First-principles data

| Formula | System | Method | Remark | Binding energy of the defect to the domain wall, positive for attraction [eV] | Unsigned energy difference of the defect between the two domains [eV] |
|---|---|---|---|---|---|
| substitutional B on the Ga site at the 180° domain wall lying in the (11-20) plane of wurtzite GaN | armchair polarity inversion boundary, 0 charge state, one defect for every 114 Å² of boundary | LDA on r2SCAN+rVV10 geometries | not checked against measurements | 0.244 | 0.000 |